We ran ωB97M-V/SMD//B3LYP-D4 on the aqueous cleavage of the In-O bond of In(OH)2(H2O)-OIn(OH)2(H2O) (a cluster model of In2O3) by H2SO4 (3 further explicit waters, etchant at 1 mol/L, its parts already together, a path on which the metal first binds the new group) (remark: this method missed its lab check; the metal has fewer neighbors than in many solids, so may react far more easily than its film; the metal may hold too few waters; ωB97M-V's barriers on metals are below measured ones; forms with a further bridge, which can be much lower, were left out) and found that its largest free energy barrier at 25 °C measured from the reactants or any preceding minimum is 60.9 kJ/mol and its per-bond log10 TST rate (rate in s⁻¹) for 1 M preassociated etchant at T = 25 °C is 2.1.
We ran ωB97M-V/SMD//B3LYP-D4 on Si(OSiH3)(SiH3)2-H + HF2⁻ (Si-H cleavage in water, Si native oxide cluster model) (3 extra explicit H2O, [etchant] = 1 M, associative pathway) (remark: this method missed its lab check; rough, as its top isn't a saddle) and found that its largest free energy barrier at 25 °C measured from the reactants or any preceding minimum is 84.0 kJ/mol, its log10 of the per-bond transition state theory rate in s⁻¹ at 25 °C in 1 M etchant is -1.9 and its log10 of the bimolecular Eyring rate constant per bond (L mol⁻¹ s⁻¹, 25 °C, dilute limit) is -1.9.
We ran PBE0-D3(BJ)/SMD//B3LYP-D4 on the scission by aqueous HF2⁻ of the Ge–N bond in a Ge(OH)3-NHGe(OH)3 cluster modeling the oxidized surface of germanium nitride (3 additional explicit water molecules, 1 M etchant, associative pathway, not the lowest path found) (remark: this method missed its lab check) and found that its largest free energy barrier at 25 °C measured from the reactants or any preceding minimum is 27.4 kJ/mol.
We ran ωB97M-V/C-PCM//B3LYP-D4 on hydrolytic Si–N scission mediated by aqueous H3PO4 in a Si(NH2)F2-N(SiH3)2 cluster representing silicon nitride (3 additional explicit water molecules, 1 M etchant, associative pathway, not the lowest path found) (remark: this method missed its lab check; ωB97M-V's Si-N barriers are far below those from measured etch rates) and found that its largest free energy barrier at 25 °C measured from the reactants or any preceding minimum is 75.8 kJ/mol.
We ran ωB97M-V/C-PCM//B3LYP-D4 on aqueous Ge-Te scission with HF as the etching species (GeH2(OH)-TeGeH3 cluster for GeTe) (3 additional explicit water molecules, 1 M etchant, associative pathway, not the lowest path found) (remark: this method missed its lab check) and found that its largest free energy barrier at 25 °C measured from the reactants or any preceding minimum is 75.6 kJ/mol.
We ran ωB97M-V/C-PCM//B3LYP-D4 on aqueous-phase hydrolysis of the Si–O linkage in Si(OSiH3)2(CH3)-OSiH3, a cluster mimicking a low-dielectric-constant organosilicate, with the assistance of H2SO4 (3 more waters included explicitly, 1 mol dm⁻³ etchant with its components already associated, proceeds associatively) (remark: this method missed its lab check) and found that its largest free energy barrier at 25 °C measured from the reactants or any preceding minimum is 83.4 kJ/mol and its per-bond log10 TST rate (rate in s⁻¹) for 1 M preassociated etchant at T = 25 °C is -1.8.
When hydrolytic cleavage of the silicon–oxygen bond of the SiO2 model compound Si(OH)3-OSi(OH)3 by H3O⁺ in aqueous acid (3 additional explicit water molecules, 1 M etchant, associative pathway, not the lowest path found) is calculated with PBE0-D3(BJ)/SMD//B3LYP-D4 (remark: this method missed its lab check; probably too high, as the hydronium must stay beside the bond), the largest free energy barrier at 25 °C measured from the reactants or any preceding minimum is 90.4 kJ/mol.
We ran ωB97M-V/SMD//B3LYP-D4 on the B-O bond-breaking step in the etching of borosilicate glass by aqueous HF + H3O⁺ (cluster model B(OH)2-OSi(OH)3) (3 more waters included explicitly, 1 mol dm⁻³ etchant with its components already associated, proceeds associatively) (remark: this method missed its lab check) and found that its largest free energy barrier at 25 °C measured from the reactants or any preceding minimum is 46.7 kJ/mol and its per-bond log10 TST rate (rate in s⁻¹) for 1 M preassociated etchant at T = 25 °C is 4.6.
When aqueous-phase scission of the silicon–nitrogen bond in Si(OH)3-NHCH3 (a molecular model for SiCN) by the F⁻ ion (3 extra explicit H2O, [etchant] = 1 M, associative pathway) is calculated with LC-ωPBE-D3(BJ)/SMD//B3LYP-D4 (remark: this method missed its lab check; ωB97M-V's Si-N barriers are far below those from measured etch rates), the largest free energy barrier at 25 °C measured from the reactants or any preceding minimum is 47.6 kJ/mol and the log10 of the per-bond transition state theory rate in s⁻¹ at 25 °C in 1 M etchant is 4.5.
When GeH(SiH3)(OH)–SiH3 + H2O (aqueous Ge–Si cleavage, SiGe cluster model) (adduct-free direct route in pure H₂O, 3 explicit waters in addition to the reactants) is calculated with ωB97M-V/C-PCM//B3LYP-D4 (remark: this method missed its lab check; ωB97M-V's barriers for Ge and SiGe are far above those from measured etch rates), the largest free energy barrier at 25 °C measured from the reactants or any preceding minimum is 174.6 kJ/mol and the log10 of the pseudo-first-order Eyring rate constant per bond in s⁻¹ at 25 °C in pure water is -17.8.
When the aqueous oxidation of the Si-As bond of SiH2(OH)-AsH2 (a cluster model of arsenic-doped silicon) by H2O2 (reactants plus 3 explicit H2O, etchant conc. 1 M, multistep oxidative route) is calculated with r²SCAN-D4/SMD//B3LYP-D4 (remark: this method missed its lab check), the largest free energy barrier at 25 °C measured from the reactants or any preceding minimum is 55.5 kJ/mol and the log10 of the per-bond transition state theory rate in s⁻¹ at 25 °C in 1 M etchant is 3.1.
We ran ωB97M-V/C-PCM//B3LYP-D4 on the aqueous cleavage of the Sc-O bond of Sc(OH)2(H2O)-OSc(OH)2(H2O) (a cluster model of Sc2O3) by OH⁻ (3 further explicit waters, etchant at 1 mol/L, hydrolysis) (remark: this method missed its lab check; the metal has fewer neighbors than in many solids, so may react far more easily than its film; the metal may hold too few waters; ωB97M-V's barriers on metals are below measured ones; forms with a further bridge, which can be much lower, were left out) and found that its largest free energy barrier at 25 °C measured from the reactants or any preceding minimum is 52.1 kJ/mol and its log10 of the per-bond transition state theory rate in s⁻¹ at 25 °C in 1 M etchant is 3.7.
We ran r²SCAN-D4/SMD//B3LYP-D4 on Ga–O bond cleavage in Ga(OH)2(H2O)-OGa(OH)2(H2O) (a cluster model of Ga2O3) by OH⁻ in aqueous solution (1 M etchant, +3 explicit H2O, hydrolytic cleavage) (remark: this method missed its lab check; the metal has fewer neighbors than in many solids, so may react far more easily than its film; the metal may hold too few waters; ωB97M-V's barriers on metals are below measured ones; forms with a further bridge, which can be much lower, were left out) and found that its largest free energy barrier at 25 °C measured from the reactants or any preceding minimum is 25.9 kJ/mol and its log10 of the per-bond transition state theory rate in s⁻¹ at 25 °C in 1 M etchant is 8.2.
We ran LC-ωPBE-D3(BJ)/SMD//B3LYP-D4 on Ge–Si bond cleavage by aqueous HF2⁻ in Ge(OSiH3)(SiH3)2-SiH3 (a cluster model of SiGe beneath its native oxide) (3 extra explicit H2O, [etchant] = 1 M, associative pathway) (remark: this method missed its lab check; ωB97M-V's barriers for Ge and SiGe are far above those from measured etch rates) and found that its largest free energy barrier at 25 °C measured from the reactants or any preceding minimum is 165.6 kJ/mol and its log10 of the per-bond transition state theory rate in s⁻¹ at 25 °C in 1 M etchant is -16.2.
We ran DLPNO-CCSD(T)/CBS//B3LYP-D4 plus ωB97M-V/SMD solvation on the aqueous cleavage of the Si-Si bond of SiH(OH)2-SiH3 (a cluster model of silicon) by water (3 further explicit waters, in pure water, direct path with no adduct) (remark: this method missed its lab check) and found that its largest free energy barrier at 25 °C measured from the reactants or any preceding minimum is 106.9 kJ/mol and its log10 of the pseudo-first-order Eyring rate constant per bond in s⁻¹ at 25 °C in pure water is -5.9.
When the Ga-N bond-breaking step in wet etching by aqueous OH⁻ (with GaN in alkali modeled as the [Ga(OH)3-NH2]⁻ cluster) (1 M etchant, +3 explicit H2O, hydrolytic cleavage) is calculated with ωB97M-V/SMD//B3LYP-D4 (remark: this method missed its lab check; continuum solvation is poor at so high a charge; the metal has fewer neighbors than in many solids, so may react far more easily than its film; the metal may hold too few waters; ωB97M-V's barriers on metals are below measured ones), the largest free energy barrier at 25 °C measured from the reactants or any preceding minimum is 14.2 kJ/mol and the log10 of the per-bond transition state theory rate in s⁻¹ at 25 °C in 1 M etchant is 10.3.
We ran ωB97M-V/SMD//B3LYP-D4 on the aqueous oxidation of the Si-Si bond of SiHF-Si on an edge of a ten-atom cage cut from silicon and capped with H, as on a (100) face (a cluster model of silicon) by HO2⁻ (3 further explicit waters, etchant at 1 mol/L, multistep oxidation) (remark: this method missed its lab check) and found that its largest free energy barrier at 25 °C measured from the reactants or any preceding minimum is 29.0 kJ/mol and its log10 of the per-bond transition state theory rate in s⁻¹ at 25 °C in 1 M etchant is 7.7.
We ran r²SCAN-D4/SMD//B3LYP-D4 on the aqueous cleavage of the As-O bond of As(OH)2-OAs(OH)2 (a cluster model of the native oxide of a III-V compound of As) by water (direct mechanism in pure water, no adduct, 3 extra explicit H2O, alternative to the lowest-energy path found) (remark: this method missed its lab check) and found that its largest free energy barrier at 25 °C measured from the reactants or any preceding minimum is 76.5 kJ/mol.
When Si-Si scission by HF2⁻(aq) (Si model cluster: SiH2(OH)-Si(OH)3) (3 additional explicit water molecules, 1 M etchant, associative pathway, not the lowest path found) is calculated with ωB97M-V/SMD//B3LYP-D4 (remark: this method missed its lab check), the largest free energy barrier at 25 °C measured from the reactants or any preceding minimum is 76.4 kJ/mol.
We ran ωB97M-V/SMD//B3LYP-D4 on the wet-chemical oxidation of SiGe by aqueous peracetic acid as modeled at the Si-H bond of the Si(GeH3)2F-H cluster (reactants plus 3 explicit H2O, etchant conc. 1 M, multistep oxidative route) (remark: this method missed its lab check) and found that its largest free energy barrier at 25 °C measured from the reactants or any preceding minimum is 92.2 kJ/mol, its log10 of the per-bond transition state theory rate in s⁻¹ at 25 °C in 1 M etchant is -3.4 and its log10 of the bimolecular Eyring rate constant per bond (L mol⁻¹ s⁻¹, 25 °C, dilute limit) is -3.4.
When the aqueous cleavage of the Si-O bond of Si(OH)3-OSiH3 (a cluster model of SiO2) by OH⁻ (3 further explicit waters, etchant at 1 mol/L, associative path) is calculated with LC-ωPBE-D3(BJ)/SMD//B3LYP-D4 (remark: this method missed its lab check), the largest free energy barrier at 25 °C measured from the reactants or any preceding minimum is 59.8 kJ/mol and the log10 of the per-bond transition state theory rate in s⁻¹ at 25 °C in 1 M etchant is 2.3.
We ran LC-ωPBE-D3(BJ)/SMD//B3LYP-D4 on the aqueous cleavage of the Hf-O bond of Hf(OH)3-OAl(OH)2(H2O) (a cluster model of doped or mixed HfO2) by HF2⁻ (extra explicit waters: 3, etchant: 1 M, path: new group binds to the metal first) (remark: this method missed its lab check; the metal has fewer neighbors than in many solids, so may react far more easily than its film; the metal may hold too few waters; ωB97M-V's barriers on metals are below measured ones; forms with a further bridge, which can be much lower, were left out) and found that its largest free energy barrier at 25 °C measured from the reactants or any preceding minimum is 58.3 kJ/mol and its log10 of the per-bond transition state theory rate in s⁻¹ at 25 °C in 1 M etchant is 2.6.
We ran ωB97M-V/C-PCM//B3LYP-D4 on HF attack on the phosphosilicate glass (PSG) model cluster SiF3-OPO(OH)2 in water with rupture of the Si–O bond (3 additional explicit water molecules, 1 M etchant, associative pathway, not the lowest path found) (remark: this method missed its lab check; rough, as a constrained structure stands in for a saddle; a structure keeps a stray imaginary mode) and found that its largest free energy barrier at 25 °C measured from the reactants or any preceding minimum is 48.8 kJ/mol.
We ran ωB97M-V/SMD//B3LYP-D4 on the aqueous cleavage of the Si-O bond of Si(CH2NH2)(OH)2-OSiH3 (a cluster model of a low-k film or a silane's monolayer) by water (helped by H3PO4) (3 additional explicit water molecules, 1 M etchant, associative pathway, not the lowest path found) (remark: this method missed its lab check) and found that its largest free energy barrier at 25 °C measured from the reactants or any preceding minimum is 55.8 kJ/mol.